DFT results

crystal, space group, method, remark, formation energy from the elements [eV/atom]
Ge2Hf3SiW3, P-62m, SCAN, doubtful: it includes the strain energy of another functional's geometry, -0.44
AsGeO6V, P312, DFT (r2SCAN), -, -1.62
ordered In0.75Al0.25P0.75Sb0.25, Cm, DFT (PBEsol), -, -0.20
YHfNi4Ga2, P-6m2, AM05, -, -0.59
ordered Mg0.2Hg0.8Se, I-4, DFT (LDA), doubtful: it includes the strain energy of another functional's geometry, -0.40
silver aluminum selenide (AgAlSe2), P42/m, vdW-DF2, -, -0.65
InAl4N5, Imm2, BLYP+D3, doubtful: it includes the strain energy of another functional's geometry, -1.51
Li2SSe2Si, Cc, hybrid DFT (HSE06), -, -1.05
Ti3Ru3BP2, P-62m, TM, doubtful: it includes the strain energy of another functional's geometry, -1.00
ordered ZrAuGa0.5Al0.5, P-6m2, DFT (r2SCAN), -, -0.65
Bi3InSe6, R3m, PET-OMAD-S+D3(BJ) (machine-learned potential), -, -0.41
HfN2Sn3Zr4, Fmmm, hybrid DFT (HSE06), -, -0.39
ordered ZnSi0.5Ge0.5N2, Pc, DFT (r2SCAN), -, -0.65
AsPt2Te, P-6m2, DFT (r2SCAN), -, -0.18
CdIn2O4, P-42m, DFT (PBEsol), -, -1.21
Ta3Mn3Ir3AlTl2, Imm2, r2SCAN+rVV10, -, -0.10